Q: What does r2SCAN+U+rVV10 give for Na4MnCl6F (I-4m2, no. 119)?
A: The Na–F nearest-neighbor distance is 2.14 angstrom and the Mn–Cl nearest-neighbor distance is 2.29 angstrom.

Q: What does r2SCAN+rVV10 give for La4CoPdI2 (P2/m, no. 10)?
A: The La–Co nearest-neighbor distance is 2.58 angstrom, the La–Pd nearest-neighbor distance is 2.83 angstrom and the La–I nearest-neighbor distance is 3.43 angstrom.